We ran transition-state theory on r2SCAN+rVV10 on the reaction Hf(NMe2)4 → Hf(NMe2)3* + NMe2* (Hf(NMe2)4 = tetrakis(dimethylamido)hafnium) at a full inhibitor layer of 3-hexyne (bound by hexyne → C6H9* + H*; 2.6 per nm²) on bare TiSi2(001) in the C54 phase (1.57 nm² periodic slab, gas held at 10 Pa) (remark: not checked against measurements; the slab has a lower form; with estimated vibrations) and found that its log10 of the prefactor of the reaction from the adsorbed state in s⁻¹ (250 °C) is 8.1 and its log10 of the rate constant of the reaction from the adsorbed state in s⁻¹ (250 °C) is -16.6.
When the etch step *SnF + HCl(g) → *SnF-Cl + H (on 1 F) (HCl splitting its H-Cl bond) on fluorinated rutile SnO2(110), with 4.7 terminal F and 4.7 bridging F per nm² (1.29 nm² cell) is calculated with r2SCAN+rVV10 (remark: not checked against measurements; other bonds change too; sensitive to the slab's thickness; the product isn't quite the equation's), the reaction energy (from the separated reactants to the product) is 0.26 eV.
When the point defect N_{O} in c-diindium trioxide (charge 0, spin 1/2, about C1 symmetry, nucleus: In with 1 N at 2.13 Å and 5 O at 2.17 to 2.25 Å, 2.13 Å from the atom with the most spin) is calculated with r2SCAN on HSE06 geometries (remark: the isotropic part lacks core polarization), the isotropic ¹¹⁵In hyperfine coupling a is -197 MHz and the axial ¹¹⁵In hyperfine coupling b (A∥ = a + 2b) is -2.02 MHz.
We ran ωB97X-D3(BJ) on the complex of BHCl2 with AlH2Cl formed when BCl3 and AlH3 exchange ligands in the gas phase (spin-zero state) and found that its entropy at 298 K and 1 bar relative to the separated reactants is -128.9 J/(mol K), its B-Al distance (additional bond between the two reactants) is 2.43 Å, its B-Al Mayer bond order (additional bond between the two reactants) is 0.20, its B-H distance (additional bond between the two reactants) is 1.27 Å, its B-H Mayer bond order (additional bond between the two reactants) is 0.59 and its Cl-Al distance (additional bond between the two reactants) is 2.20 Å.
We ran DD-r2SCAN on the point defect V_{Hf} in m-hafnium(IV) oxide (spin state with total moment 0 μB for defect charge 0 and 1 μB for defect charge -1) (remark: a lower electronic state was found; such values missed their lab check) and found that its vertical emission energy if radiative (electron capture at charge 0) is 0.15 eV.
When ML GeSe (structure type: SnS) (at +4% strain along the zigzag axis with the other axis held, in a form with no polar shift, on the polar form's lattice) is calculated with HSE06 on r2SCAN+rVV10 geometries (remark: not checked against measurements), the energy relative to the polar form is 495.89 meV per 4-atom cell.
When the 180° domain boundary on (31-40) in wurtzite GaN (kinked IDB*, kink spacing 3½ cells, migrating by kink motion, -1% biaxial strain perpendicular to the polar axis) is calculated with HSE06 on r2SCAN+rVV10 geometries (remark: not checked against measurements; small changes of the gap are unreliable), the calculated band gap (of a single domain, on the supercell's k-mesh) is 3.3 eV, the calculated band gap (with the walls, on the supercell's k-mesh) is 3.3 eV, the valence band edge relative to a single domain's is -0.02 eV and the conduction band edge relative to a single domain's is 0.04 eV.
When the reaction HCOOH* → COOH* + H* on Mo(110) precovered with 2.7 CH2CHCH2 per nm² (1.12 nm² cell) is calculated with rev-vdW-DF2 (remark: not checked against measurements), the reaction energy (each species adsorbed separately) is -0.77 eV.
We ran ωB97X-D3(BJ) on gaseous Ru(CO)4(NCMe)⁻ (doublet, in loosely held pieces, anion of: (acetonitrile)tetracarbonylruthenium) and found that its Hirshfeld charge on the Ru atom is 0.09 e and its Hirshfeld spin population on the Ru atom is 0.54.
We ran HSE06 on r2SCAN geometries on a Zn atom (bonded to 5 O; 3.54 Å from the defect) at interstitial H (charge -1; as H on metal; nearest metals Zn at 1.6 Å, Zn at 1.7 Å, Ga at 2.7 Å, Zn at 3.1 Å and In at 3.1 Å) in low-density non-crystalline InGaZnO4 (mass density 5.24 g/cm³) (remark: such values missed their lab check; a learned potential made the glass; usually not the lowest form at this charge) and found that its quadrupole coupling C_Q of ⁶⁷Zn is -21.8 MHz.
We ran HISS on the point defect Au_{Si} in diamond cubic elemental silicon (spin state with total moment 2 μB for defect charge +1 and 1 μB for defect charge 0) (remark: the spin is unsure; such barriers missed their lab check, and real ones can be far lower) and found that its Marcus capture barrier (electron capture at charge +1) is 1.43 eV and its Marcus capture barrier (hole capture at charge 0) is 0.11 eV.
When MoO2Cl2 adsorbed on a full inhibitor layer of acetic acid (bound by AcOH + OH* → C2H3O2* + H2O; 3.4 per nm²) on model native oxide of W: a-WO3, 4.1 OH nm⁻² (supercell area of 1.46 nm²) is calculated with transition-state theory on optB88-vdW//r2SCAN+rVV10 (remark: not checked against measurements; one patch of a glass that a learned potential made; with estimated vibrations), the Arrhenius activation energy of molecular desorption (400 °C) is 0.91 eV, the log10 of the rate constant of molecular desorption in s⁻¹ (250 °C) is 9.1, the log10 of the rate constant of molecular desorption in s⁻¹ (400 °C) is 11.1 and the log10 of the rate constant of molecular desorption in s⁻¹ (550 °C) is 12.3.
We ran B2GP-PLYP-D3(BJ)//ωB97X-D3(BJ) on the gas-phase dissociative ionization e⁻ + ZrOF2 → ZrOF + F⁺ + 2 e⁻ (remark: not checked against measurements) and found that its thermochemical threshold energy at 0 K is 23.83 eV.
When the band of the symmetric Mo-Cl stretch of Cl bonded to Mo (one mode per cell) at the reacting site before the step O-MoCl4* + H2O + H2O → O-MoCl3(OH)* + HCl + H2O (earlier: MoCl5 binds at O-H and loses Cl as HCl) on α-cristobalite SiO2(101) with 4.9 single silanols per nm² (1.6 nm² cell) is calculated with rev-vdW-DF2 (remark: such values missed their lab check in r2SCAN+rVV10), the harmonic wavenumber is 392 cm-1.
When a surface Mg atom (bonded to 5 O, and to O of the adsorbate; 0.1 Å above the adsorbate-free surface's top heavy atom) beside intact adsorbed acetic acid on clean MgO(100) surface (adsorbed at an areal density of 0.71/nm²) is calculated with r2SCAN on r2SCAN+rVV10 geometries (remark: at best metastable, as a reacted form is lower), the Bader charge of Mg (ground state) is 1.69 e and the Bader charge of Mg (with the core hole, counting its charge) is 2.30 e.
We ran r2SCAN on an O atom (bonded to 2 Ga and 1 Zn; to 3 Ga and 1 Zn without the defect; 2.62 Å from the defect) at interstitial H (charge -1; as H on metal; nearest metals Ga at 1.6 Å, Ga at 2.5 Å, Ga at 2.8 Å, Ga at 3.0 Å and Ga at 3.3 Å) in amorphous Ga-Zn-O with Ga:Zn = 5:1 (remark: such values missed their lab check; a learned potential made the glass; usually not the lowest form at this charge) and found that its quadrupole coupling C_Q of ¹⁷O is 4.99 MHz and its field-gradient asymmetry η is 0.42.
We ran ωB97M-V//ωB97X-D3(BJ) on gas-phase NO⁺ formation via e⁻ + Fe(CO)(NO)2 → Fe(CO)(NO) + NO⁺ + 2e⁻ (remark: not checked against measurements; spin-contaminated) and found that its thermochemical threshold energy at 0 K is 11.17 eV.
When the appearance of Cl⁺ from gaseous CH3CCl3 under electron impact (co-products: CH3CCl2 + 2 e⁻) (parent molecule: 1,1,1-trichloroethane) is calculated with PBE0-D3(BJ)//ωB97X-D3(BJ), the thermochemical threshold energy at 0 K is 15.98 eV.
When the point defect V_{Al} in orthorhombic Al2Ti in Cmmm (with lattice parameters ordered a < b) is calculated with RPBE + transition-state theory with r2SCAN vibrations (remark: the same calculation in r2SCAN missed its lab check on diffusion in compounds), the log10 of the defect's own diffusion coefficient in cm²/s at 300 °C (along b) is -14.1.
When hexagonal LaAu2 in P6/mmm (r2SCAN-relaxed structure) is calculated with r2SCAN+SOC (remark: the lattice has imaginary phonons at 295 K in one or more functionals), the product ρλ of resistivity and mean free path (constant mean free path, along a) is 11.5 ×10⁻¹⁶ Ω m², the product ρλ of resistivity and mean free path (constant mean free path, along c) is 19.2 ×10⁻¹⁶ Ω m² and the product ρλ of resistivity and mean free path (constant mean free path, from the conductivity's mean over directions) is 13.3 ×10⁻¹⁶ Ω m².
When ZrCp(NMe2)3 adsorbed on AlN(0001), with NH2 on three in four of the top Al atoms and NH3 on the rest (undissociated, 1.00 molecules/nm²) is calculated with r2SCAN+rVV10 (remark: the slab has an unscreened polarization field), the shortest nonbonded distance from adsorbate H to surface H is 2.09 Å, the largest change in Zr-C bond length on adsorption is -0.054 Å and the largest change in Zr-N bond length on adsorption is 0.033 Å.
We ran transition-state theory on optB88-vdW//r2SCAN+rVV10 on the reaction RuO4 → RuO2* + O* + O* (in which further bonds part too) on clean TiN(100) surface (1.16 nm² periodic slab, gas held at 10 Pa) (remark: r2SCAN+rVV10 missed its lab check on sticking probabilities; a higher saddle may lie on the way; a structure isn't fully relaxed; other bonds change too; the adsorbed molecule has a nearly broken bond; the product can fall back, so it assumes a further step that takes 1 s) and found that its log10 of the net rate per site in s⁻¹, ignoring competing reactions (150 °C) is -8.6, its log10 of the net rate per site in s⁻¹, ignoring competing reactions (250 °C) is -6.8, its log10 of the net rate per site in s⁻¹, ignoring competing reactions (350 °C) is -5.6 and its log10 of the net rate per site in s⁻¹, ignoring competing reactions (450 °C) is -4.8.
We ran r2SCAN+rVV10 on the reaction Si-C + H2 → Si-H + H-C of one molecule with one Si-C bond in carbon-bridged OSG (SiCOH) with bridging CH2:O = 1:3 (model Si32C16O48H32) (reaction product from one 1.86 Å bond picked for low TS energy, with 1 O and 3 C on the attacked Si and 2 H and 2 Si on the leaving C, whose other bonds made 99°, 107° and 132° with the reacting bond) (remark: the glass is a bond-switching model) and found that its Bader charge of the attacked Si is 2.87 e, its Bader charge of the leaving C is -0.76 e, its Bader charge of the molecule's attacking H is -0.66 e and its Bader charge of the transferred H is 0.01 e.
We ran r2SCAN on cubic Ir (iridium) in Fm-3m (under uniaxial strain perpendicular to (100), in-plane lattice parameters fixed) and found that its longitudinal modulus (at small strain) is 634 GPa.